First-principles data

Task: estimate the rev-vdW-DF2 result for lead tetrafluoride (space group I4/mmm, no. 139) (+1% biaxial strain parallel to (001)).
Answer: lowest ω_opt(Γ) (< 0 if imaginary) 107.8 1/cm

Q: What does PBEsol give for chalcopyrite magnesium silicon arsenide (-1% biaxial strain parallel to (110))?
A: The lowest ω_opt(Γ) (< 0 if imaginary) is 68.45 1/cm, the Tr(κ_L)/3 at 300 K is 10.46 W/(m·K), the κ_L perpendicular to c at 300 K is 10.78 W/(m·K), the lattice thermal conductivity in the c direction at 300 K is 9.834 W/(m·K) and the average κ_L at 300 K (isotopically pure) is 10.57 W/(m·K).

Task: estimate the SevenNet-0 (machine-learned potential) result for Mn2Ge (space group P6_3/mmc, no. 194) (biaxially strained by +1% in the (0001) plane, cell otherwise fixed).
Answer: lowest ω_opt(Γ) (< 0 if imaginary) -97.56 1/cm

Task: estimate the SevenNet-l3i5 (machine-learned potential) result for phi-AgIn2.
Answer: lowest ω_opt(Γ) (< 0 if imaginary) 29.38 1/cm

Q: What does GFN1-xTB (tight binding) give for SbAl3As4 (space group P3m1, no. 156)?
A: The lowest ω_opt(Γ) (< 0 if imaginary) is -40.05 1/cm.

Task: estimate the PBEsol result for barium hexafluorosilicate (space group R-3m, no. 166) (+2% [0001] uniaxial strain).
Answer: lowest ω_opt(Γ) (< 0 if imaginary) 20.70 1/cm

Task: estimate the PET-OMat-S (machine-learned potential) result for Cd2Hg2ZnS5 (space group I-4m2, no. 119) (-1% biaxial strain parallel to (001)).
Answer: lowest ω_opt(Γ) (< 0 if imaginary) 26.94 1/cm

Task: estimate the PBEsol result for ScInO2 (space group P6_3/mmc, no. 194).
Answer: lowest ω_opt(Γ) (< 0 if imaginary) -60.22 1/cm

Q: What does r2SCAN+D3(BJ) give for vanadium pentasulfide (space group P2_1/m, no. 11) (+1% biaxial strain parallel to (001))?
A: The lowest ω_opt(Γ) (< 0 if imaginary) is 55.21 1/cm.

Task: estimate the PBEsol result for La2Zn2I (space group P-6m2, no. 187).
Answer: lowest ω_opt(Γ) (< 0 if imaginary) 84.49 1/cm, phonon-limited in-plane resistivity ρ_ab at 300 K 92.97 μΩ·cm, c-axis electron-phonon resistivity at 300 K 63.50 μΩ·cm, e-ph coupling constant 0.603 and 300 K electron mean free path 2.747 nm

Task: estimate the PBEsol+D3(BJ) result for cadmium indium selenide (space group I4/m, no. 87).
Answer: lowest ω_opt(Γ) (< 0 if imaginary) 47.73 1/cm

Q: What does PBEsol give for Ag4AuSn (space group C2, no. 5) (-3.6% axial strain along [001] at fixed cross-section)?
A: The lowest ω_opt(Γ) (< 0 if imaginary) is 72.14 1/cm.

Task: estimate the r2SCAN result for Ge3Se4O2 (space group P1, no. 1) (biaxially strained by +2.4% in the (010) plane, cell otherwise fixed).
Answer: lowest ω_opt(Γ) (< 0 if imaginary) 46.07 1/cm, orientationally averaged electronic relative permittivity ε_r,∞ 6.213 and directionally averaged long-wavelength refractive index 2.493

Q: What does HSE06 give for Na2CuAs (space group Cmcm) (+1% uniaxial strain along [001])?
A: The lowest ω_opt(Γ) (< 0 if imaginary) is 90.80 1/cm.

Task: estimate the PBEsol result for Al2TaC3 (space group P-3m1, no. 164) (+2% biaxial strain parallel to (10-10)).
Answer: lowest ω_opt(Γ) (< 0 if imaginary) 40.83 1/cm

Task: estimate the rVV10 result for Ti3Se2S4 (space group C2/m, no. 12).
Answer: lowest ω_opt(Γ) (< 0 if imaginary) 92.00 1/cm